Within r²SCAN+D3(BJ)+SOC, a 2D form of ordered Hf0.6Zr0.4S0.8Se1.2 (Cm, monoclinic) (1L) (remark: doubtful: it includes the strain energy of another functional's geometry) is found to have a formation energy of -1.61 eV per atom.

Within r²SCAN, Cs2PbGe2Te4 (C2/m, monoclinic) (remark: doubtful) is found to have a hole conductivity effective mass (directional harmonic mean) of 0.664 m_e.

The (001) surface of Sc3Se2S (Immm, orthorhombic) (17.1 Å thick layer) was studied in LDA, where its computed E_gap equals 0.00 eV.

A neutral vacancy on the Te sublattice (next to 3 Zr) in a sheet of Zr2VTe6 (relative to the pure elements, supercell of 27 atoms) was studied in PBEsol, where its defect formation enthalpy ΔHf equals 2.09 eV.

CuAg2Ni3O6 (C2/m, monoclinic) was studied in EV93, where its average DOS within approximately ±0.4 eV of the Fermi level equals 0.387 states/eV per atom, its DOS spin polarization near EF equals 85.19 % and its highest spin magnetic moment among all atomic sites equals 0.836 Bohr magnetons.

Within HSE06, Co4Pt5Cu (P4/mmm, tetragonal) (remark: doubtful: it relaxed to a cell whose proportions differ from the given one's by over 8%) is found to have a formation energy of -0.44 eV per atom.

Within HSE06, Ba substituting for Ca in SrCaInN (Cmcm) (1 in 8) is found to have an average DOS within approximately ±0.4 eV of the Fermi level of 0.226 states/eV per atom.

Within SG4, the (001) surface of orthorhombic UB2C (4.1 Å thick layer) is found to have an average DOS within approximately ±0.2 eV of the Fermi level of 1.495 states/eV per atom.

Within r²SCAN, a vanadium atom occupying a Ta lattice site in TaFeAs (Pnma, orthorhombic) (1/8 substitution) is found to have a substitutional energy of 0.14 eV.

The (010) surface of ordered Mg0.5Cd0.5Se (Cm, monoclinic) (8.5 Å thick layer) was studied in PBEsol, where its specific surface energy equals 0.41 J/m².

Within HSE06, the (110) surface of Rh2NiAl (Fm-3m, cubic) (6.2 Å thick layer) is found to have a computed E_gap of 0.00 eV.

A neutral vacancy on the Zn sublattice (next to 3 Pd and 9 Zn) in PdZn5 (P-62m, hexagonal) (periodic cell with 36 atoms) was studied in r²SCAN, where its average DOS within approximately ±0.4 eV of the Fermi level equals 0.268 states/eV per atom.

A neutral Ta vacancy in TiTaCu2Ge4 (P4mm) (32-atom cell) was studied in r²SCAN, where its mean radial shift ⟨Δr⟩ of the defect's first neighbours (negative if inward) equals -0.042 angstrom and its largest atomic shift in the host crystal equals 0.076 angstrom.

Within PBEsol, the (100) surface of MgLaAgSi2 (I-4m2, tetragonal) (6.4 Å thick layer) is found to have a specific surface energy of 1.35 J/m².

C substituting for N (next to 2 Al, 3 In and 1 Sc) in ScIn2AlN4 (P2/m) (1 in 16) was studied in r²SCAN, where its unit-cell parameter a equals 5.493 angstrom, its lattice constant b equals 3.186 angstrom, its cell length c equals 5.499 angstrom, its doped-site bond distance d_avg, averaged over the 6 nearest neighbours equals 2.257 angstrom and its volumetric strain based on volume per atom equals 0.794 %.

A neutral vacancy on the Al sublattice in InAlBSb3 (Imm2, orthorhombic) (periodic cell with 30 atoms) was studied in r²SCAN+SOC, where its average DOS within approximately ±0.4 eV of the Fermi level equals 0.237 states/eV per atom.

The (11-20) surface of ordered Ga0.4Al0.6P0.2As0.8 (R3m, rhombohedral) (6.0 Å thick layer) was studied in PET-MAD-S 1.6 (machine-learned potential), where its specific surface energy equals 0.85 J/m².

A neutral vacancy on the Ir sublattice in IrGe2 (Fm-3m, cubic) (periodic cell with 24 atoms) was studied in rev-vdW-DF2, where its average DOS within approximately ±0.4 eV of the Fermi level equals 0.485 states/eV per atom.

Within HSE06, the (010) surface of FrSeO2F (P21/m, monoclinic) (9.9 Å thick layer) is found to have a specific surface energy of 0.16 J/m².

A Se atom occupying an O lattice site in Zr3O (R-3c, rhombohedral) (1/8 substitution) was studied in MACE-MPA-0 (machine-learned potential), where its substitutional energy equals 4.64 eV.

Within r²SCAN, Pd2Cu (I4/mmm, tetragonal) is found to have a unit-cell parameter a of 2.733 angstrom and a cell length c of 11.09 angstrom.

An Al atom occupying a Ge lattice site in BaZrGeO5 (C2/c, monoclinic) (1/4 substitution) was studied in MACE-MPA-0 (machine-learned potential), where its substitutional energy equals -1.78 eV.

CdSnZn2Te4 (I-4) was studied in PET-OMat-S (machine-learned potential), where its lowest optical phonon frequency at Γ (imaginary shown as negative) equals 43.01 cm-1.

The (001) surface of Au2Cu (Pnma, orthorhombic) (8.3 Å thick layer) was studied in WC, where its average DOS within approximately ±0.2 eV of the Fermi level equals 0.327 states/eV per atom.